{"formula": "elemental silicon-II", "case": "+2.4% [110] uniaxial strain", "xc": "PBE", "DOS within ~0.2 eV of EF [states/eV per atom]": 0.358, "avg. Fermi velocity vF [10⁵ m/s]": 12.72, "uniaxial stress σ (positive in tension) [GPa]": 3.940}